Formula, Symmetry, Case, Functional, Quadrupole coupling eQVzz/h of ⁶⁹Ga [MHz], Field-gradient asymmetry η, Net spin on the atom (in its Voronoi cell) [electrons], Net s spin on the atom (in its PAW sphere) [electrons], Net p spin on the atom (in its PAW sphere) [electrons], Net d spin on the atom (in its PAW sphere) [electrons]
wurtzite GaN, "P6₃mc, No. 186", "B–vacancy defect pair (B(Ga)–Vac(Ga)), charge 0, spin 3/2, about C1 symmetry, nucleus: Ga with 4 N at 1.92 to 2.00 Å, 2.0 Å from the atom with the most spin", HSE06, 14.4, 0.80, -0.004, -0.005, -0.010, 0.008